Simulation summary

* As2 Cl2 Cs5 (Cmce): r2SCAN+rVV10 magnetic moment 0.00 μB/atom